Q: What does DFT (r2SCAN) give for MnFeIr$_2$ in P4/mmm, no. 123?
A: The density ρ is 15.11 g cm⁻³, the energy relative to competing phases is 58 meV atom⁻¹, the E$_{coh}$ is 5.81 eV atom⁻¹ and the density of states at the Fermi level is 0.71 per eV per atom.

Q: What does r²SCAN+U+V give for KCo2F6 in F-43m (element: Co)?
A: The average linear-response Hubbard U (r2SCAN) is 6.37 eV and the r2SCAN linear-response inter-site V averaged over the ligands is 1.12 eV.